Computed values

compound & space group & case & functional & remark & solution energy at the solubility limit [eV] & solute misfit volume [Å³ per solute atom] \\
\hline
Zr5Sb3S & P63/mcm & dilute Si solute & r2SCAN & it replaces Sb & 0.48 & -7.8 \\
Cu$_9$Mg$_2$Y & P6$_3$/mmc & dilute Ir solute & r2SCAN & it replaces Cu & 0.10 & 3.2 \\
eta2-AlCu & - & dilute Ca solute & r2SCAN & it replaces Al & 2.13 & 13.8 \\
TaTi$_7$C$_8$ & Fm$\bar{3}$m & dilute La solute & r2SCAN & it replaces Ti & 5.56 & 17.7 \\
Ni$_4$YAs$_2$ & P4$_2$/mnm & dilute Sn solute & r2SCAN & it replaces As & 1.09 & 8.2 \\
AgHf$_2$ & I4/mmm & dilute W solute & r2SCAN & it replaces Ag & 1.20 & -4.1 \\
η-Mn$_3$N$_2$ & I4/mmm & dilute point defect O$_{\mathrm{N}}$ & r2SCAN & - & 0.42 & 2.0 \\
Re$_3$As$_7$ & Im$\bar{3}$m & dilute Sn solute & r2SCAN & it replaces As & -0.03 & 4.8 \\